DFT results

- Ia-3 scandium oxide (100) covered by R-3c alumina (01-12): r2SCAN+rVV10 with HSE06 band edges valence offset (film less substrate) -1.37 eV, conduction offset (film less substrate) 1.14 eV